First-principles data

Within PBEsol on HSE06 geometries, Cu on Ge's site in diamond-cubic Ge (Fd-3m) (at the measured lattice, charge 0, spin 1/2, about Cs symmetry, nucleus: Ge with 1 Cu at 2.36 Å and 3 Ge at 2.43 to 2.48 Å, 2.36 Å from the atom with the most spin, mean of 2 alike) (remark: probably depends on the cell's size; sensitive to the k-mesh; rough, as it's sensitive to the k-mesh; the isotropic part lacks core polarization) is found to have an a_iso(⁷³Ge) of -27.2 MHz and a ⁷³Ge anisotropic hf coupling A_aniso (A∥ = A_iso + 2A_aniso) of -4.41 MHz.

Within DD-PBE0 on HSE06 geometries, an iron dopant on a silicon site in zinc-blende SiGe (F-43m, cubic) (an ordered alloy, charge -2, spin 2, about Td symmetry, nucleus: Ge with 4 Si at 2.40 Å, 9.09 Å from the atom with the most spin, mean of 12 alike) (remark: the isotropic part lacks core polarization) is found to have an a_iso(⁷³Ge) of 1.22 MHz and a ⁷³Ge anisotropic hf coupling A_aniso (A∥ = A_iso + 2A_aniso) of -0.02 MHz.